Computed values

BaPt$_2$GeBi(100) slab [P2$_1$/m], 19.1 Å film / HISS / electronic DOS in a window of about ±0.2 eV centered on the Fermi energy: 0.360 states/eV per atom
CaYAgCu [F-43m], neutral Ca vacancy, 32-atom cell, from the pure elements / mBEEF (remark: doubtful: it includes the strain energy of another functional's geometry) / E$_{form}$: 1.94 eV
Y$_2$CuGa(110) slab [P4/mmm], 12.1 Å film / PBEsol / specific surface energy: 1.17 J/m²
NiCu$_3$ [C2/m], neutral Cu vacancy (VCu) (site 2 of 3), 32-atom cell / optB88-vdW+U / electronic DOS in a window of about ±0.4 eV centered on the Fermi energy: 0.290 states/eV per atom
Y$_5$HfN$_6$ [C2/m], neutral Y vacancy (VY) (site 2 of 3), 36-atom cell / r2SCAN+D3(BJ)-ATM / electronic DOS in a window of about ±0.4 eV centered on the Fermi energy: 0.028 states/eV per atom
Mg$_2$VI$_6$ [P$\bar{3}$1m], neutral I-on-Mg antisite (I$_\text{Mg}$), 27-atom cell / HISS / largest on-site spin moment: 2.825 Bohr magnetons
CsLiCdO$_2$(010) slab [P$\bar{1}$], 11.2 Å film / HSEsol / IP: 4.39 eV
YGeS [I4/mmm], Bi atom occupying a Ge lattice site (BiGe), 1 in 10 / HSE06 / electronic DOS in a window of about ±0.4 eV centered on the Fermi energy: 0.270 states/eV per atom